Within r2SCAN+rVV10, one CO2 molecule in hydrogenated amorphous carbon with 36 atomic percent hydrogen (simulated as C96H54) (at the TS, bottleneck of one cell, d(center–nearest atom) = 1.74 Å in the unperturbed host, guest–host d_min = 1.78 Å for C···H) (remark: the glass is a bond-switching model; for the intact gas, which may also react with the glass) is found to have an atoms-in-molecules (AIM) net molecular charge of -0.08 e, a max. bond length (molecule) of 1.174 angstrom, a displacement of the most displaced atom of the amorphous host of 0.89 angstrom and a host strain energy of 0.80 eV.
Within r2SCAN+rVV10, one triplet O2 molecule in hydrogenated amorphous silicon carbonitride (SiCN:H) with 39% H (modelled as Si36N22C28H54) (at one cell's bottleneck, centred 2.02 Å from the nearest atom of the undisturbed glass, closest contact O to H 2.09 Å, at the transition state) (remark: the glass is a bond-switching model; the search can miss sites where the gas takes an electron or reacts) is found to have an atoms-in-molecules (AIM) net molecular charge of -0.07 e, a guest-to-free-molecule spin moment ratio of 0.97, a bond distance within the molecule of 1.227 angstrom, a displacement of the most displaced atom of the amorphous host of 0.59 angstrom and a host strain energy of 0.13 eV.
One CH4 molecule in Si30C10O55H30 supercell representing OSG (SiCOH) with 1 terminal methyl per 3 Si (saddle-point configuration at the limiting constriction of one cell, centered 1.69 Å from the nearest atom of the unperturbed glass matrix, minimum contact distance 1.99 Å (H to H)) was studied in r2SCAN+rVV10 (remark: the glass is a bond-switching model; a lower path may be missing), where its atoms-in-molecules (AIM) net molecular charge equals 0.00 e, its max. bond length (molecule) equals 1.092 angstrom, its displacement of the most displaced atom of the amorphous host equals 1.63 angstrom and its host strain energy equals 0.51 eV.
Within r2SCAN+rVV10, one N2 molecule in hydrogenated amorphous silicon-carbon alloy (a-SiC:H) with 42 at.% H (model composition Si40C44H60) (saddle-point configuration at the bottleneck of a single glass model, ring made of 9 Si and 9 C, centered 1.51 Å from the nearest atom of the undeformed glass, closest gas–glass pair N–H at 1.86 Å) (remark: the glass is a bond-switching model; the top is approximate, as no saddle converged) is found to have an atoms-in-molecules (AIM) net molecular charge of -0.11 e, a bond distance within the molecule of 1.116 angstrom, a displacement of the most displaced atom of the amorphous host of 1.18 angstrom and a host strain energy of 1.15 eV.
Within r2SCAN+rVV10, one H2O molecule in densified SiO2 glass (most stable site in a single supercell, center 1.6 Å from the nearest unperturbed host atom, shortest guest–host distance d(H–O) = 1.64 Å, static) (remark: the glass is a bond-switching model) is found to have an atoms-in-molecules (AIM) net molecular charge of -0.03 e, a max. bond length (molecule) of 0.996 angstrom, a displacement of the most displaced atom of the amorphous host of 1.01 angstrom and a host strain energy of 1.69 eV.
Within r2SCAN+rVV10, one CO molecule in amorphous SiO2 containing one OH for every six silicon atoms (simulated as Si36O75H6) (at one cell's bottleneck, in a ring of 7 Si and 7 O atoms, centred 2.08 Å from the nearest atom of the undisturbed glass, closest contact O to O 2.45 Å, at the transition state) (remark: the glass is a bond-switching model) is found to have an atoms-in-molecules (AIM) net molecular charge of -0.02 e, a bond distance within the molecule of 1.134 angstrom, a displacement of the most displaced atom of the amorphous host of 1.35 angstrom, a host strain energy of 0.49 eV and a strain energy not recovered on removing the gas of 0.03 eV.
Within r2SCAN+rVV10, one Cl2 molecule in a-BN with sp² hybridization (most stable site in a single supercell, center 3.02 Å from the nearest unperturbed host atom, shortest guest–host distance d(Cl–N) = 2.34 Å, static) (remark: the glass is a bond-switching model; for the intact gas, which may also react with the glass) is found to have an atoms-in-molecules (AIM) net molecular charge of -0.27 e, a bond distance within the molecule of 2.142 angstrom, a displacement of the most displaced atom of the amorphous host of 0.15 angstrom and a host strain energy of 0.18 eV.
Within r2SCAN+rVV10, one HCl molecule in amorphous carbon-doped silicon oxide (SiCOH) with a methyl/Si molar ratio of two thirds (represented by Si27C18O45H54) (most stable site in a single supercell, center 2.67 Å from the nearest unperturbed host atom, shortest guest–host distance d(H–O) = 1.80 Å, static) (remark: the glass is a bond-switching model) is found to have an atoms-in-molecules (AIM) net molecular charge of -0.02 e, a bond distance within the molecule of 1.307 angstrom, a displacement of the most displaced atom of the amorphous host of 0.30 angstrom and a host strain energy of 0.05 eV.
One triplet O2 molecule in FSG (SiOF) with 7 at.% F (modeled as Si36F8O68) (at one cell's bottleneck, in a ring of 8 Si and 8 O atoms, centred 2.46 Å from the nearest atom of the undisturbed glass, closest contact O to O 2.63 Å, at the transition state) was studied in r2SCAN+rVV10 (remark: the glass is a bond-switching model; the search can miss sites where the gas takes an electron or reacts; the top is approximate, as no saddle converged), where its atoms-in-molecules (AIM) net molecular charge equals -0.02 e, its guest-to-free-molecule spin moment ratio equals 0.99, its bond distance within the molecule equals 1.226 angstrom, its displacement of the most displaced atom of the amorphous host equals 0.29 angstrom and its host strain energy equals 0.13 eV.
Within r2SCAN+rVV10, one H2O molecule in amorphous SiBCN with 8% H (modelled as Si28B24N54C8H10) (at one cell's lowest site, centred 1.89 Å from the nearest atom of the undisturbed glass, closest contact O to B 1.59 Å, at rest) (remark: the glass is a bond-switching model; for the intact gas, which may also react with the glass) is found to have an atoms-in-molecules (AIM) net molecular charge of -0.07 e, a max. bond length (molecule) of 1.010 angstrom, a displacement of the most displaced atom of the amorphous host of 0.58 angstrom and a host strain energy of 1.12 eV.
One H2O molecule in amorphous SiOCN (hydrogen content 11 at.%, cell composition Si40O40N18C10H14) (at one cell's bottleneck, in a ring of 9 Si, 2 C, 2 N and 5 O atoms, centred 2.24 Å from the nearest atom of the undisturbed glass, closest contact O to H 2.26 Å, at the transition state) was studied in r2SCAN+rVV10 (remark: the glass is a bond-switching model; for the intact gas, which may also react with the glass), where its atoms-in-molecules (AIM) net molecular charge equals 0.00 e, its max. bond length (molecule) equals 0.969 angstrom, its displacement of the most displaced atom of the amorphous host equals 0.71 angstrom and its host strain energy equals 0.24 eV.
One CH4 molecule in amorphous Si4O5N2 (at one cell's bottleneck, in a ring of 6 Si, 1 N and 5 O atoms, centred 2.07 Å from the nearest atom of the undisturbed glass, closest contact H to O 1.82 Å, at the transition state) was studied in r2SCAN+rVV10 (remark: a learned potential made the glass), where its atoms-in-molecules (AIM) net molecular charge equals 0.00 e, its max. bond length (molecule) equals 1.097 angstrom, its displacement of the most displaced atom of the amorphous host equals 0.41 angstrom and its host strain energy equals 1.23 eV.